First-principles data

A C atom (in C7H19HfN2O; bonded to 3 H and O) of the adsorbed product of the step O-Hf(NEtMe)3* + MeOH → O-Hf(NEtMe)2(OMe)* + HNEtMe (earlier: Hf(NEtMe)4 binds at O-H and loses NEtMe as HNEtMe) on (101) face of alpha-cristobalite SiO2 carrying 4.9 hydroxyls per square nanometre as single silanols (adsorbed at a surface density of 0.61 × 10¹⁴ per cm²) was studied in PBEsol ΔSCF on r2SCAN+rVV10 geometries (remark: not checked against measurements; the product may have lower forms), where its C 1s ΔBE vs. C bonded to 3 H and O in MeOH gas equals -0.94 eV.